First-principles data

1. TaSc8SbS4 in Amm2, orthorhombic: DFT-PBEsol (remark: doubtful: the cell and its end members may not have kept one structure) energy of mixing from Sc4SbS2 and Sc4TaS2 in the Cmcm structure 0.282 meV/atom